{"compound": "Ba3GeO5", "space_group": "P-43m", "method": "SevenNet-l3i5 (machine-learned potential)", "remark": "without LO-TO splitting", "highest optical phonon frequency at Γ [1/cm]": 683}
{"compound": "Sc6NiRu2Ir3", "space_group": "C2/m, no. 12", "method": "DFT-PBEsol", "remark": "without LO-TO splitting", "highest optical phonon frequency at Γ [1/cm]": 296}